Simulation summary

exchange reaction SiBr4(g) + Ga(CH3)3(g) → SiBr3CH3(g) + Ga(CH3)2Br(g) / transition-state theory with Eckart tunneling on PW6B95-D3(BJ)//ωB97X-D3(BJ) (remark: not checked against measurements) / log10 of the bimolecular rate constant in cm³/(molecule·s) at 100 °C (high-pressure limit) -29.3 / log10 of the bimolecular rate constant in cm³/(molecule·s) at 200 °C (high-pressure limit) -26.3 / log10 of the bimolecular rate constant in cm³/(molecule·s) at 300 °C (high-pressure limit) -24.3 / log10 of the bimolecular rate constant in cm³/(molecule·s) at 400 °C (high-pressure limit) -22.9
m-phase HfO2(010) film between TiN(001) contacts with 7.5 added oxygen atoms per square nanometer, Ti atom (bonded to 5 N at 2.06 to 2.14 Å and 1 O at 2.10 Å; bonded to the added O; 2.3 Å into the electrode from the electrode's outer plane) at interstitial O (0.3 Å into the electrode from the electrode's outer plane) in a stack / LAK ΔSCF on r²SCAN geometries (remark: atoms' shifts narrowly missed their lab check; one small model of the interface; includes a wider rearrangement of the stack; atoms move off their sites) / Ti 2p3/2 BE (vs. E_F, calibrated to one measured line) 455.39 eV / Ti 2p XPS chemical shift from the mean line of the electrode interior in the defect-free stack 0.37 eV
monoclinic gallium oxide, C-on-O substitution (CO), charge -1, spin 1/2, on the O site with 3 Ga at a mean 1.87 Å, about Cs symmetry, nucleus: O with 3 Ga at 1.84 to 1.96 Å, 2.99 Å from the atom with the most spin / r²SCAN on HSE06 geometries / ¹⁷O quadrupolar coupling constant C_Q 6.54 MHz / Voronoi atomic spin population ρ 0.032 electrons
orthorhombic (Pca2_1) Hf0.5Zr0.5O2(001) ferroelectric capacitor with O-terminated RuO2(100) electrodes at zero bias, 8 cation planes thick, ordered alloy, rutile RuO2 strained to fit the film, abrupt single-domain model, polarization counted from cubic fluorite, with 1/2 N added for each outermost cation at its top interface, polarized away from the top interface, planes counted from the interface that the polarization points away from / r²SCAN+rVV10 (remark: not checked against measurements) / mean QTAIM charge of the cations in cation plane 7 2.66 e / mean QTAIM charge of the cations in cation plane 8 2.62 e
OH-terminated SiO2(101) (α-cristobalite, single silanols, 4.9 OH nm⁻²), etch step (*NH)SiF2(CH3) + HF(g) + NH3(g) → *NH2 + NH3(g) + SiF3(CH3)(g) (HF breaking the last Si-N back bond, with NH3 as the proton's relay), 1.63 nm² supercell / HSE06-D3(BJ)//r²SCAN+rVV10 with a CCSD(T) cluster correction (remark: not checked against measurements; a proton is already shared or passed in the adsorbed state) / ΔE_ads of the co-adsorbed reactant pair (negative if favorable) -1.50 eV
an extra Sb atom in amorphous Zr41Si11N48, relaxed from the largest voids, mean over sites / r²SCAN (remark: this method missed its lab check; a learned potential made the glass; single hops understate the barrier to diffusion) / energy barrier of the most facile single hop 1.36 eV / solution energy at the saddle point of the lowest-barrier hop, relative to bulk Sb 2.14 eV
reaction H2* → 2 H* on Ni-terminated δ-Ni2Si(100) (axes b < a < c) precovered with 11.5 H per nm², 1.05 nm² surface supercell / RPBE//rev-vdW-DF2 (remark: not checked against measurements) / reaction energy at infinite separation of the adsorbed species 0.52 eV
wurtzite aluminum nitride in No. 186, Co-on-Al substitution (CoAl), charge -1, spin 3/2, about C3v symmetry, nucleus: Al with 4 N at 1.84 to 1.91 Å, 3.11 Å from the atom with the most spin, mean of 6 alike / HSE06 / ²⁷Al nuclear quadrupole coupling constant (NQCC) -4.67 MHz / EFG asymmetry (V_xx − V_yy)/V_zz 0.38 / Voronoi atomic spin population ρ 0.006 electrons / d-projected spin magnetization within the atom's PAW sphere 0.002 electrons
monoclinic zirconia in No. 14, Nb-on-Zr substitution (NbZr), charge 0, spin 1/2, about C1 symmetry, nucleus: O with 2 Zr at 2.07 to 2.08 Å and 1 Nb at 2.08 Å, 2.08 Å from the atom with the most spin / HSE06 / isotropic ¹⁷O hyperfine constant A_iso 2.41 MHz / ¹⁷O anisotropic hfi parameter (A∥ − a)/2 -2.07 MHz / Voronoi atomic spin population ρ 0.014 electrons / local p-channel spin population (PAW-sphere projection) -0.002 electrons
rutile germanium dioxide in No. 136, Co-on-Ge substitution (CoGe), charge 0, spin 1/2, about D2h symmetry, nucleus: Co with 6 O at 1.87 Å, part of the defect and with the most spin / DD-PBE0 on HSE06 geometries / Voronoi atomic spin population ρ 1.002 electrons
slab model of the monoclinic ZrO2 (001) surface (P21/c, free-standing, 6 cation layers), 2×1 cell, bare, 1 Y_Zr + 1 H_i per 54 Å² cell, dopants in the outermost cation layer / r²SCAN+rVV10 (remark: this method missed its lab check) / Y segregation energy relative to the slab centre (negative if favourable) -1.370 eV per Y
amine-functionalized monoclinic HfO2(001) (3.8 bridging NH2 per nm², 3.8 bridging OH per nm²), band of the rock of NH2 bonded to two Hf (2 modes per cell) at the reacting site before the step N-H* + MoO2Cl2 → N-MoO2Cl* + HCl, 1.1 nm² supercell / PBEsol (remark: such values missed their lab check in r2SCAN+rVV10) / intensity-weighted band center in the harmonic approximation 561 cm⁻¹